At the PBEsol level, rhombohedral TlScS2 (R-3m, rhombohedral) (remark: without LO-TO splitting) shows a highest Γ-point phonon frequency of 310 cm^-1. At the PBEsol level, tetragonal SnInCu2Ag2 (I4mm, tetragonal) (in the Pd2Cu2InSn lattice) (remark: without LO-TO splitting) shows a highest Γ-point phonon frequency of 224 cm^-1. At the r2SCAN+D3(BJ) level, HfSe3 (P21/m) (+0.75% uniaxial strain along [010]) (remark: without LO-TO splitting) shows a highest Γ-point phonon frequency of 294 cm^-1. In the lab, unstrained HfSe3 (P21/m) shows a highest zone-centre phonon of 296 cm⁻¹ (298 K, Ag mode, Raman). At the PBEsol level, monoclinic Pd2TlRbCs2S4 (Cm, monoclinic) (shear strain of +3.38% between the [001] and [010] directions) (remark: without LO-TO splitting) shows a highest Γ-point phonon frequency of 325 cm^-1. According to PET-MAD-S 1.6 (machine-learned potential), monoclinic Sn2SiGe5 (Cm, monoclinic) (remark: without LO-TO splitting) has a highest Γ-point phonon frequency of 371 cm^-1. At the r2SCAN level, tetragonal Fe2LaC2 (I4/mmm, tetragonal) (+3% (001) biaxial strain) (remark: without LO-TO splitting) shows a highest Γ-point phonon frequency of 581 cm^-1. According to PBEsol, orthorhombic Lu4PbBaO8 (Amm2, orthorhombic) (remark: without LO-TO splitting) has a highest Γ-point phonon frequency of 574 cm^-1. At the PBEsol level, hexagonal ZnCsP (P-6m2, hexagonal) (remark: without LO-TO splitting) shows a highest Γ-point phonon frequency of 314 cm^-1. According to HISS, trigonal Al3InN2P2 (P3m1, trigonal) (in the GaAl3N2P2 lattice) (remark: without LO-TO splitting) has a highest Γ-point phonon frequency of 803 cm^-1. At the PBEsol level, tetragonal TiAg2CaS4 (I-4, tetragonal) (remark: without LO-TO splitting) shows a highest Γ-point phonon frequency of 408 cm^-1. At the PBEsol+D3(BJ) level, tetragonal Sr2LiAsO (P4/mmm, tetragonal) (remark: without LO-TO splitting) shows a highest Γ-point phonon frequency of 409 cm^-1. According to HSE06, orthorhombic ZnHgS2 (Pmn21, orthorhombic) (remark: without LO-TO splitting) has a highest Γ-point phonon frequency of 318 cm^-1. According to PBEsol, HgBe3S3Se (R3m) (-1% uniaxial strain along [11-20]) (remark: without LO-TO splitting) has a highest Γ-point phonon frequency of 639 cm^-1. According to HSE06, cubic RhNi3 (Pm-3m, cubic) (remark: without LO-TO splitting) has a highest Γ-point phonon frequency of 297 cm^-1. According to BLYP, MgAuCuGa (F-43m) (remark: without LO-TO splitting) has a highest Γ-point phonon frequency of 210 cm^-1. According to PBEsol, tetragonal Zn2MnBa2As2O2 (I4/mmm, tetragonal) (+0.5% (001) biaxial strain) (remark: without LO-TO splitting) has a highest Γ-point phonon frequency of 368 cm^-1. According to HISS, Cd2Si (Fm-3m) (remark: without LO-TO splitting) has a highest Γ-point phonon frequency of 183 cm^-1. At the optB88-vdW level, tetragonal SrHN (I4mm, tetragonal) (remark: without LO-TO splitting) shows a highest Γ-point phonon frequency of 3156 cm^-1. At the PBEsol level, TiIr5 (Cmmm) (remark: without LO-TO splitting) shows a highest Γ-point phonon frequency of 267 cm^-1. At the HSEsol+SOC level, orthorhombic Cs2GeP2 (Ibam, orthorhombic) (-3.6% (100) biaxial strain) (remark: without LO-TO splitting) shows a highest Γ-point phonon frequency of 391 cm^-1. At the HSE06 level, hexagonal In5Sr (P6/mmm, hexagonal) (remark: without LO-TO splitting) shows a highest Γ-point phonon frequency of 128 cm^-1. According to PET-OMat-S (machine-learned potential), orthorhombic RhCuIr2Ba2B4 (C222, orthorhombic) (remark: without LO-TO splitting) has a highest Γ-point phonon frequency of 616 cm^-1. According to HSE06, tetragonal MgTeO4 (I-4, tetragonal) (in the MgSeO4 lattice) (remark: without LO-TO splitting) has a highest Γ-point phonon frequency of 880 cm^-1. At the HSE06 level, Mg2Cd5STe6 (R3m) (remark: without LO-TO splitting) shows a highest Γ-point phonon frequency of 361 cm^-1.